Computed values

- La$_4$H$_3$F$_9$ [Cm]: PET-MAD-S 1.6 (machine-learned potential) shear modulus (Hill average) 38.69 GPa, Young's modulus (Hill average) 102.4 GPa, highest zone-centre vibration of the computed cell 1134 cm⁻¹, Poisson's ratio (Hill average) 0.323, longitudinal speed of sound in a polycrystal 5.140 km/s, transverse speed of sound in a polycrystal 2.627 km/s
- Cd6TeS4Se [Cm]: Stillinger-Weber (force field) shear modulus (Hill average) 34.24 GPa, Young's modulus (Hill average) 85.43 GPa, highest zone-centre vibration of the computed cell 370.6 cm⁻¹, energy of mixing from Cd6S5Se and Cd6Te5Se in the Cm structure 20.03 meV/atom, Poisson's ratio (Hill average) 0.247, longitudinal speed of sound in a polycrystal 4.416 km/s
- BeZn$_2$Te$_2$Se [Cm]: HSE06 shear modulus (Hill average) 29.37 GPa, Young's modulus (Hill average) 74.86 GPa, energy of mixing from BeZn2Te3 and BeZn2Se3 in the P3m1 structure 34.70 meV/atom, Poisson's ratio (Hill average) 0.274, longitudinal speed of sound in a polycrystal 4.229 km/s, transverse speed of sound in a polycrystal 2.358 km/s
- ordered BeSiAs$_{0.5}$P$_{1.5}$ [Pm]: PBEsol shear modulus (Hill average) 63.67 GPa, Young's modulus (Hill average) 155.0 GPa, highest zone-centre vibration of the computed cell 612.7 cm⁻¹, energy of mixing from BeSiP2 and BeSiAs2 in the Pmn21 structure 5.983 meV/atom, Poisson's ratio (Hill average) 0.217, longitudinal speed of sound in a polycrystal 7.734 km/s
- ordered Sn$_{0.5}$Ge$_{0.5}$Pb$_3$Se$_4$ [Cm]: rVV10 shear modulus (Hill average) 13.36 GPa, Young's modulus (Hill average) 34.35 GPa, highest zone-centre vibration of the computed cell 196.5 cm⁻¹, energy of mixing from Pb3GeSe4 and SnPb3Se4 in the C2/m structure 0.232 meV/atom, Poisson's ratio (Hill average) 0.286
- ordered AlP$_{0.25}$As$_{0.25}$Sb$_{0.5}$ [Amm2]: PET-OMat-S (machine-learned potential) shear modulus (Hill average) 33.87 GPa, Young's modulus (Hill average) 85.35 GPa, Poisson's ratio (Hill average) 0.260, Vickers hardness (empirical estimate) 5.115 GPa, longitudinal speed of sound in a polycrystal 5.345 km/s, transverse speed of sound in a polycrystal 3.044 km/s
- double perovskite Ba$_2$MgMoO$_6$: PET-MAD-S 1.6 (machine-learned potential) shear modulus (Hill average) 81.48 GPa, Young's modulus (Hill average) 201.8 GPa, elastic constant C11 214.7 GPa, elastic constant C12 85.28 GPa, elastic constant C44 95.06 GPa, Poisson's ratio (Hill average) 0.238
- Sc2Se2Te [Immm]: r2SCAN shear modulus (Hill average) 30.69 GPa, Young's modulus (Hill average) 75.64 GPa, Poisson's ratio (Hill average) 0.232, longitudinal speed of sound in a polycrystal 4.370 km/s, transverse speed of sound in a polycrystal 2.580 km/s, elastic Debye temperature 283.5 K
- Cs$_2$AgBiCl$_6$ [I4/m]: PET-OMAD-S (machine-learned potential) shear modulus (Hill average) 6.88 GPa, Young's modulus (Hill average) 19.08 GPa, elastic constant C11 37.24 GPa, elastic constant C12 20.93 GPa, elastic constant C13 23.36 GPa, elastic constant C33 43.46 GPa
- SrAuSbTe3 [P21/m]: MACE-MPA-0 (machine-learned potential) shear modulus (Hill average) 12.06 GPa, Young's modulus (Hill average) 31.10 GPa, Poisson's ratio (Hill average) 0.289, longitudinal speed of sound in a polycrystal 2.469 km/s, transverse speed of sound in a polycrystal 1.345 km/s, elastic Debye temperature 139.6 K
- ordered LuSe$_{0.5}$S$_{0.5}$ [P4/mmm]: PET-MAD-S 1.6 (machine-learned potential) shear modulus (Hill average) 43.16 GPa, Young's modulus (Hill average) 112.4 GPa, energy of mixing from LuS and LuSe in the Fm-3m structure 31.95 meV/atom, Poisson's ratio (Hill average) 0.302
- AuAgCu$_2$ [Pmmm]: EAM (force field) shear modulus (Hill average) 30.64 GPa, Young's modulus (Hill average) 84.80 GPa, Poisson's ratio (Hill average) 0.384, longitudinal speed of sound in a polycrystal 3.646 km/s, transverse speed of sound in a polycrystal 1.584 km/s, elastic Debye temperature 217.5 K
- Ta$_4$Mo$_3$ [C2/m]: EAM (force field) shear modulus (Hill average) 86.10 GPa, Young's modulus (Hill average) 228.0 GPa, Poisson's ratio (Hill average) 0.324, longitudinal speed of sound in a polycrystal 4.826 km/s, transverse speed of sound in a polycrystal 2.463 km/s, elastic Debye temperature 320.1 K
- NaRuPb$_2$O$_6$ [P2$_1$/c]: PBEsol (remark: doubtful) shear modulus (Hill average) 36.64 GPa, Young's modulus (Hill average) 95.41 GPa, Poisson's ratio (Hill average) 0.302, longitudinal speed of sound in a polycrystal 3.998 km/s, transverse speed of sound in a polycrystal 2.129 km/s, elastic Debye temperature 300.9 K
- SrZnCl$_4$ [I4$_1$/a]: SevenNet-0 (machine-learned potential) shear modulus (Hill average) 12.83 GPa, Young's modulus (Hill average) 34.03 GPa, elastic constant C11 53.57 GPa, elastic constant C12 26.22 GPa, elastic constant C13 23.15 GPa, elastic constant C33 43.71 GPa
- Au$_3$In$_5$Sb [Imm2]: PET-OMAD-S (machine-learned potential) shear modulus (Hill average) 11.31 GPa, Young's modulus (Hill average) 32.22 GPa, Poisson's ratio (Hill average) 0.424, longitudinal speed of sound in a polycrystal 2.920 km/s, transverse speed of sound in a polycrystal 1.062 km/s, elastic Debye temperature 125.1 K
- Lu5ScSe4S4 [P1]: MACE-MPA-0 (machine-learned potential) shear modulus (Hill average) 34.44 GPa, Young's modulus (Hill average) 83.51 GPa, highest zone-centre vibration of the computed cell 276.5 cm⁻¹, energy of mixing from Sc3Se2S2 and Lu3Se2S2 in the C2/m structure 0.811 meV/atom, Poisson's ratio (Hill average) 0.212, longitudinal speed of sound in a polycrystal 3.718 km/s
- In2Ga2AsSb3 [Amm2]: PBEsol shear modulus (Hill average) 25.52 GPa, Young's modulus (Hill average) 65.27 GPa, Poisson's ratio (Hill average) 0.279, Vickers hardness (empirical estimate) 3.853 GPa
- ordered Rb$_{0.75}$K$_{1.25}$PdSSe [P1]: MACE-MPA-0+D3(BJ) (machine-learned potential) shear modulus (Hill average) 15.07 GPa, Young's modulus (Hill average) 38.95 GPa, highest zone-centre vibration of the computed cell 318.7 cm⁻¹, energy of mixing from Rb2PdSSe and K2PdSSe in the Cm structure 5.956 meV/atom, Poisson's ratio (Hill average) 0.293, longitudinal speed of sound in a polycrystal 3.477 km/s
- Sc$_3$GeN [P4/mbm]: PET-MAD-S 1.6 (machine-learned potential) shear modulus (Hill average) 62.10 GPa, Young's modulus (Hill average) 157.7 GPa, elastic constant C11 205.5 GPa, elastic constant C12 67.70 GPa, elastic constant C13 77.03 GPa, elastic constant C33 172.6 GPa
- RbAgO2 [Cmcm]: MACE-MPA-0 (machine-learned potential) shear modulus (Hill average) 14.99 GPa, Young's modulus (Hill average) 39.16 GPa, Poisson's ratio (Hill average) 0.306, longitudinal speed of sound in a polycrystal 3.552 km/s, transverse speed of sound in a polycrystal 1.877 km/s, elastic Debye temperature 223.0 K
- Ru2Co3Ni2 [Cm]: MACE-MPA-0 (machine-learned potential) shear modulus (Hill average) 120.2 GPa, Young's modulus (Hill average) 305.8 GPa, Poisson's ratio (Hill average) 0.272, longitudinal speed of sound in a polycrystal 6.234 km/s, transverse speed of sound in a polycrystal 3.488 km/s, elastic Debye temperature 506.1 K
- W2Mo4AlGa [Pmmm]: PET-OMAD-S (machine-learned potential) shear modulus (Hill average) 127.7 GPa, Young's modulus (Hill average) 324.8 GPa, highest zone-centre vibration of the computed cell 348.7 cm⁻¹, energy of mixing from WMo2Al and WMo2Ga in the P42/mmc structure -0.985 meV/atom, Poisson's ratio (Hill average) 0.272, longitudinal speed of sound in a polycrystal 5.886 km/s
- Ga$_4$Al$_2$P$_3$Sb$_3$ [Cm]: PBEsol shear modulus (Hill average) 37.87 GPa, Young's modulus (Hill average) 95.22 GPa, Poisson's ratio (Hill average) 0.257, Vickers hardness (empirical estimate) 5.718 GPa
- CaLa$_2$HfO$_6$ [P2$_1$/c]: SevenNet-l3i5 (machine-learned potential) shear modulus (Hill average) 60.57 GPa, Young's modulus (Hill average) 156.7 GPa, Poisson's ratio (Hill average) 0.294, longitudinal speed of sound in a polycrystal 5.571 km/s, transverse speed of sound in a polycrystal 3.010 km/s, elastic Debye temperature 408.1 K
- Ba$_2$Ca$_2$P$_2$O [I4/mmm]: HSE06 shear modulus (Hill average) 36.01 GPa, Young's modulus (Hill average) 88.46 GPa, elastic constant C11 116.0 GPa, elastic constant C12 32.99 GPa, elastic constant C13 25.28 GPa, elastic constant C33 93.01 GPa
- Zr$_4$CuAu$_3$AlGa$_3$ [R3m]: PBEsol shear modulus (Hill average) 54.83 GPa, Young's modulus (Hill average) 143.8 GPa, highest zone-centre vibration of the computed cell 298.8 cm⁻¹, energy of mixing from Zr4Au4AlGa3 and Zr4Cu4AlGa3 in the P-43m structure 9.663 meV/atom, Poisson's ratio (Hill average) 0.312, longitudinal speed of sound in a polycrystal 4.741 km/s
- Mn$_2$VB$_4$ [P1]: SevenNet-0 (machine-learned potential) shear modulus (Hill average) 92.98 GPa, Young's modulus (Hill average) 243.2 GPa, highest zone-centre vibration of the computed cell 765.7 cm⁻¹, energy of mixing from Mn3B4 and V3B4 in the Immm structure -15.56 meV/atom, Poisson's ratio (Hill average) 0.308, longitudinal speed of sound in a polycrystal 7.486 km/s
- CsNa$_2$TaSe$_2$S$_2$ [Fmm2]: MACE-MPA-0 (machine-learned potential) shear modulus (Hill average) 7.82 GPa, Young's modulus (Hill average) 20.09 GPa, highest zone-centre vibration of the computed cell 403.9 cm⁻¹, energy of mixing from CsNa2TaS4 and CsNa2TaSe4 in the I-42m structure -7.243 meV/atom, Poisson's ratio (Hill average) 0.284, longitudinal speed of sound in a polycrystal 2.642 km/s
- Y2Ga2ICl7 [P1]: r2SCAN+rVV10 shear modulus (Hill average) 4.72 GPa, Young's modulus (Hill average) 12.13 GPa, highest zone-centre vibration of the computed cell 287.8 cm⁻¹, energy of mixing from YGaI4 and YGaCl4 in the C2/m structure 4.191 meV/atom, Poisson's ratio (Hill average) 0.285
- Ru$_5$Pt$_4$ [I4/mmm]: PET-OMAD-S (machine-learned potential) shear modulus (Hill average) 161.8 GPa, Young's modulus (Hill average) 410.4 GPa, elastic constant C11 516.4 GPa, elastic constant C12 172.3 GPa, elastic constant C13 197.7 GPa, elastic constant C33 486.2 GPa
- BaZrP2 [R-3m]: PET-OMAD-S (machine-learned potential) shear modulus (Hill average) 42.17 GPa, Young's modulus (Hill average) 106.5 GPa, elastic constant C11 121.0 GPa, elastic constant C12 38.49 GPa, elastic constant C13 54.85 GPa, elastic constant C33 138.2 GPa